compound; space group; functional; remark; net magnetic moment μ [μB per atom]
potassium uranium selenide (KU2Se6); Immm; HSE06; doubtful: the k-mesh, or the interpolation on it, may be too coarse; 0.38